When tetragonal Ca₃AgSn₁₂ [P4/mmm] is calculated with r2SCAN, the CIELAB lightness L* is 93, the a* coordinate in CIELAB color space is -1, the color parameter b* is 3 and the chroma in the CIE L*a*b* colour space is 3.
We ran r2SCAN on monoclinic MgPt₂Sn₂ [C2/m] and found that its CIELAB lightness L* is 78, its a* coordinate in CIELAB color space is -1, its color parameter b* is 1 and its chroma in the CIE L*a*b* colour space is 2.
We ran r2SCAN on orthorhombic Pt₃Pb₂Se₂ [Cmcm] and found that its CIELAB lightness L* is 75, its a* coordinate in CIELAB color space is 1, its color parameter b* is 1 and its chroma in the CIE L*a*b* colour space is 2.
When hexagonal LaPd₆As₄ [P6̄m2] is calculated with r2SCAN, the CIELAB lightness L* is 72, the a* coordinate in CIELAB color space is 5, the color parameter b* is 1 and the chroma in the CIE L*a*b* colour space is 5.